crystal, symmetry, method, magnetization M [μB per atom]
AgBiI2Te, P3m1, vdW-DF3-opt2, 0.00